First-principles data

Formula; Symmetry; Method; Computed max. energy gap near E_F [eV]; Computed E_LUMO − E_HOMO [eV]
Zn4S3Te; P-4m2, #115; DD-r²SCANH; 2.575; 2.575